Calculated properties

When cleavage through a sheet of Sc on Mo sites in the (100) plane of Mo [Im-3m] (2.52 Sc per nm² or 1 per 4 primitive cells of the plane, neutral cell, cut between atomic planes 1.58 Å apart) is calculated with r2SCAN meta-GGA (remark: not checked against measurements; r2SCAN probably overstates the clean faces' magnetism), the change in the rigid work of separation per Sc atom (from the pure crystal's) is -1.59 eV, the peak traction (in rigid separation) is 39.5 GPa and the relative change in the peak traction (from the pure crystal's) is -7.9 %.
When an isolated Ge adatom on single-layer WSe2 is calculated with rev-vdW-DF2 (remark: not checked against measurements), the adsorption energy from the free atom (negative if bound) is -1.088 eV.
When H_i at the Si3N4/GaN interface for both polarities of GaN (at 5.0 Å from interface 1 into amorphous Si3N4 (GaN (0001), Ga face, against Si3N4), q = +1: bonded to 1 N, q = -1: bonded to 1 Si, E_F at the VBM of GaN, relative to the isolated H2 molecule) is calculated with r2SCAN meta-GGA (remark: one site in one model; not checked against measurements), the formation energy (charge 0) is 1.90 eV and the formation energy (charge -1) is 2.86 eV.
We ran rev-vdW-DF2 on SiH3SiH2SiH2 on Ni-terminated δ-Ni2Si(100) (b < a < c setting) with 2.9 CH2CHCH2 nm⁻² preadsorbed (1.05 nm² of surface per periodic cell) (remark: the layer rearranges into a higher form than its reference, and a lower one may exist; an adsorbate has partly split) and found that its net Bader charge on the adsorbate is 0.14 e, its work function change on adsorption is 0.06 eV and its highest harmonic wavenumber of the adsorbate is 2135 cm-1.
We ran r²SCAN+rVV10 on a zero-bias junction of FE Hf0.5Zr0.5O2(001) (Pca2_1) with N-terminated TiN(111) on both sides (8 cation planes thick, ordered alloy, rock-salt TiN strained to fit the film, abrupt single-domain model, polarization counted from cubic fluorite, at the interface that the polarization points toward) (remark: not checked against measurements; an electrode reconstructed; the film reconstructed here) and found that its areal density of contacts from the film's Zr to the electrode's N is 7.6 per nm², its shortest length of contacts from the film's Zr to the electrode's N is 2.29 Å, its mean length of contacts from the film's Zr to the electrode's N is 2.59 Å, its areal density of contacts from the film's Zr to the electrode's Ti is 11.4 per nm², its shortest length of contacts from the film's Zr to the electrode's Ti is 3.13 Å and its mean length of contacts from the film's Zr to the electrode's Ti is 3.51 Å.
We ran DD-r²SCAN on Zr on Sc's site next to Zr on Sc's site in cubic Sc2O3 [Ia-3] (in its lowest form at each charge) (remark: the supercell may bias an open shell's anisotropy; not checked against measurements) and found that its lowest principal value of the elastic dipole (positive if it expands the crystal) (charge -1, Fermi level at the valence band top) is 7.3 eV, its middle principal value of the elastic dipole (positive if it expands the crystal) (charge -1, Fermi level at the valence band top) is 10.3 eV and its highest principal value of the elastic dipole (positive if it expands the crystal) (charge -1, Fermi level at the valence band top) is 12.7 eV.
When CH3O adsorbed on Ru(10-15) precovered with 1.8 acac per nm² (1.69 nm² cell, acac: acetylacetonate) is calculated with r²SCAN+rVV10//rev-vdW-DF2 (remark: the same calculation in rev-vdW-DF2 missed its lab check on clean surfaces; the clean surface's cell may differ in width), the change in adsorption energy from the clean surface (positive if weaker) is -0.29 eV.
We ran rev-vdW-DF2 on Al(C2H5)(acac) adsorbed on Al/Ru-terminated RuAl(110) (acac: acetylacetonate) and found that its Al-C bond length within the adsorbate is 1.97 Å, its longest C-C bond length within the adsorbate is 1.53 Å, its C-H bond length within the adsorbate is 1.21 Å, its longest Al-O bond length within the adsorbate is 1.89 Å and its longest C-O bond length within the adsorbate is 1.42 Å.